First-principles data

- amorphous InGaZnO$_4$ generated with a cooling rate of 270 K/ps, H atom (neighbours Zn at 1.68 Å (which has 4 O), Zn at 1.70 Å (4 O); nearest O at 2.40 and 2.42 Å) at interstitial H (charge 0; as H on metal; nearest metals Zn at 1.7 Å, Zn at 1.7 Å, Zn at 2.6 Å, Zn at 2.7 Å and Zn at 3.0 Å): LAK on r2SCAN geometries (remark: a learned potential made the glass; this form is never the stable one in HSE06) isotropic ¹H hyperfine coupling 515 MHz, principal ¹H hyperfine value (smallest in size) 514 MHz, principal ¹H hyperfine value (middle in size) 514 MHz, principal ¹H hyperfine value (largest in size) 516 MHz
- amorphous oxide of In and Zn in the atomic ratio 1:1, H atom (neighbours Zn at 1.71 Å (which has 4 O), In at 2.09 Å (5 O); nearest O at 2.23 and 2.47 Å) with the most spin in its sphere at interstitial H (charge 0; as H on metal; nearest metals Zn at 1.7 Å, In at 2.1 Å, Zn at 2.4 Å, Zn at 2.9 Å and In at 3.0 Å): DFT (r2SCAN) (remark: a learned potential made the glass; the structure isn't a minimum in HSE06; this form is never the stable one in HSE06) isotropic ¹H hyperfine coupling 745 MHz, principal ¹H hyperfine value (smallest in size) 744 MHz, principal ¹H hyperfine value (middle in size) 745 MHz, principal ¹H hyperfine value (largest in size) 748 MHz
- amorphous Ga-Zn oxide (Ga:Zn = 1:2), H atom (neighbours Ga at 1.55 Å (which has 3 O); nearest O at 2.65 and 2.82 Å) at an O vacancy holding one H (charge 0; as H on metal; the missing O was bonded to 3 Ga; nearest metals Ga at 1.7 Å, Ga at 1.9 Å, Ga at 2.1 Å, Zn at 2.6 Å and Zn at 3.4 Å): HSE06 on r2SCAN geometries (remark: not checked against measurements; a learned potential made the glass; it may ionize in a larger cell; this form is never the stable one in HSE06) isotropic ¹H hyperfine coupling 49.6 MHz, principal ¹H hyperfine value (smallest in size) 46.2 MHz, principal ¹H hyperfine value (middle in size) 47.4 MHz, principal ¹H hyperfine value (largest in size) 55.2 MHz
- amorphous oxide of In and Zn in the atomic ratio 1:2, H atom (neighbours Zn at 1.66 Å (which has 3 O), In at 2.18 Å (5 O); nearest O at 2.35 and 2.47 Å) with the most spin in its sphere at interstitial H (charge 0; as H on metal; nearest metals Zn at 1.7 Å, In at 2.2 Å, Zn at 2.3 Å, Zn at 2.7 Å and In at 3.2 Å): DFT (r2SCAN) (remark: a learned potential made the glass; the structure isn't a minimum in HSE06; this form is never the stable one in HSE06) isotropic ¹H hyperfine coupling 765 MHz, principal ¹H hyperfine value (smallest in size) 764 MHz, principal ¹H hyperfine value (middle in size) 765 MHz, principal ¹H hyperfine value (largest in size) 767 MHz
- amorphous In-Ga-Zn-O (In:Ga:Zn = 1:3:2), H atom (neighbours Ga at 1.62 Å (which has 3 O), Ga at 1.84 Å (3 O); nearest O at 2.83 and 2.90 Å) at an O vacancy holding one H (charge 0; as H on metal; the missing O was bonded to 2 Ga and 1 Zn; nearest metals Ga at 1.8 Å, Ga at 1.9 Å, Zn at 2.6 Å, Ga at 3.5 Å and Zn at 3.6 Å): HSE06 on r2SCAN geometries (remark: not checked against measurements; a learned potential made the glass; this form is never the stable one in HSE06) isotropic ¹H hyperfine coupling 7.9 MHz, principal ¹H hyperfine value (smallest in size) -4.1 MHz, principal ¹H hyperfine value (middle in size) -4.3 MHz, principal ¹H hyperfine value (largest in size) 32.0 MHz
- amorphous In-Ga-Zn oxide (In:Ga:Zn = 1:1:2), H atom (neighbours Ga at 1.69 Å (which has 3 O), Zn at 1.85 Å (3 O), Zn at 1.92 Å (3 O); nearest O at 2.55 and 2.73 Å) at an O vacancy holding one H (charge 0; as H on metal; the missing O was bonded to 1 Ga and 3 Zn; nearest metals Zn at 1.8 Å, Ga at 1.8 Å, Zn at 2.9 Å, Zn at 3.4 Å and Zn at 3.4 Å): HSE06 on r2SCAN geometries (remark: not checked against measurements; a learned potential made the glass; this form is never the stable one in HSE06) isotropic ¹H hyperfine coupling 3.2 MHz, principal ¹H hyperfine value (smallest in size) 1.9 MHz, principal ¹H hyperfine value (middle in size) 2.2 MHz, principal ¹H hyperfine value (largest in size) 5.5 MHz
- amorphous oxide of Ga and Zn in the atomic ratio 1:5, H atom (neighbours Zn at 1.71 Å (which has 4 O), Zn at 1.75 Å (3 O); nearest O at 2.42 and 2.52 Å) at interstitial H (charge 0; as H on metal; nearest metals Zn at 1.7 Å, Zn at 1.7 Å, Zn at 2.4 Å, Ga at 3.0 Å and Ga at 3.3 Å): DFT (r2SCAN) (remark: a learned potential made the glass; this form is never the stable one in HSE06) isotropic ¹H hyperfine coupling 567 MHz, principal ¹H hyperfine value (smallest in size) 565 MHz, principal ¹H hyperfine value (middle in size) 566 MHz, principal ¹H hyperfine value (largest in size) 570 MHz
- amorphous In-Ga-Zn-O (In:Ga:Zn = 3:2:1), H atom (neighbours Ga at 1.76 Å (which has 2 O), In at 2.00 Å (5 O), In at 2.35 Å (5 O); nearest O at 2.55 and 2.72 Å) at an O vacancy holding one H (charge 0; as H on metal; the missing O was bonded to 2 In and 1 Ga; nearest metals Ga at 1.9 Å, In at 2.0 Å, In at 2.3 Å, Ga at 3.3 Å and Zn at 3.4 Å): LAK on r2SCAN geometries (remark: not checked against measurements; a learned potential made the glass; it may ionize in a larger cell; this form is never the stable one in HSE06) isotropic ¹H hyperfine coupling 71.9 MHz, principal ¹H hyperfine value (smallest in size) 66.4 MHz, principal ¹H hyperfine value (middle in size) 67.1 MHz, principal ¹H hyperfine value (largest in size) 82.1 MHz